First-principles data

Ti4Nb3Pt2 (P-3m1); PET-OMat-S (machine-learned potential); lowest zone-center optical phonon frequency (negative if imaginary) 91.32 cm^-1
SrPdSb (I41md); PBEsol; lowest zone-center optical phonon frequency (negative if imaginary) 62.17 cm^-1
NiGa2Al (Cmcm); PET-OMat-S (machine-learned potential); lowest zone-center optical phonon frequency (negative if imaginary) 91.05 cm^-1
SrMnZrN3 (P21/m); MACE-MPA-0 (machine-learned potential); lowest zone-center optical phonon frequency (negative if imaginary) 87.16 cm^-1
Sc3AgAl3Ge2 (P-62m); PBEsol; lowest zone-center optical phonon frequency (negative if imaginary) 104.2 cm^-1
CrCo2 (Cmcm); MEAM (force field); lowest zone-center optical phonon frequency (negative if imaginary) 93.59 cm^-1
LaGa2Si2 (P-3m1); PET-OMAD-S (machine-learned potential); lowest zone-center optical phonon frequency (negative if imaginary) 80.41 cm^-1
Sc3RhAu2 (P4/mmm); PBEsol; lowest zone-center optical phonon frequency (negative if imaginary) 53.23 cm^-1
TiMo8 (I4/mmm); PBEsol; lowest zone-center optical phonon frequency (negative if imaginary) 149.3 cm^-1
Sr2Pt2Sn (C2/c); SevenNet-l3i5 (machine-learned potential); lowest zone-center optical phonon frequency (negative if imaginary) 50.15 cm^-1
Hf3Ti2S10 (C2/m); PET-MAD-S 1.6+D3(BJ) (machine-learned potential); lowest zone-center optical phonon frequency (negative if imaginary) 42.72 cm^-1
Hf2WIrO8 (Cmm2); PBEsol; lowest zone-center optical phonon frequency (negative if imaginary) 98.12 cm^-1
Fe2ZnAl (I-4m2); PBEsol; lowest zone-center optical phonon frequency (negative if imaginary) 161.5 cm^-1
MgTi3O6 (R-3); PBEsol; lowest zone-center optical phonon frequency (negative if imaginary) 195.9 cm^-1
MgHg4SeTe4 (Imm2); PET-MAD-S 1.6 (machine-learned potential); lowest zone-center optical phonon frequency (negative if imaginary) 17.87 cm^-1
MgHf2In3 (Cmmm); PBEsol; lowest zone-center optical phonon frequency (negative if imaginary) 96.81 cm^-1